DFT results

| Formula | Symmetry | Functional | Result | experimental value |
|---|---|---|---|---|
| NiAu$_{2}$CuSn$_{2}$ | Immm, #71 | HSE06 | calculated VBM–CBM gap 0.00 eV | - |
| TiRh | Cmcm, #63 | r2SCAN | a-axis lattice constant 3.024 Å; lattice constant b 18.70 Å; c lattice constant 4.264 Å; mass density 8.305 g cm⁻³; average nearest-neighbor distance 2.543 Å; shortest interatomic distance d$_{min}$ 2.510 Å | TiRh (phase not stated): density 8.31 g/cm³ |